DFT results

r2SCAN predicts that a Ga atom (bonded to 4 O; 3.35 Å from the defect) at an O vacancy holding one H (charge -1; as H on metal; the missing O was bonded to 1 Ga and 3 Zn; nearest metals Zn at 1.8 Å, Zn at 1.9 Å, Zn at 2.0 Å, Ga at 3.0 Å and In at 3.3 Å) in amorphous-phase InGaZnO4 (remark: such values missed their lab check; a learned potential made the glass; it may ionize in a larger cell; metals trap two of the electrons, and in HSE06 such forms are almost never as stable as charge +1) has a ⁷¹Ga quadrupole coupling C_Q (eQV_zz/h) of -9.6 MHz and an electric-field-gradient (EFG) asymmetry η of 0.88.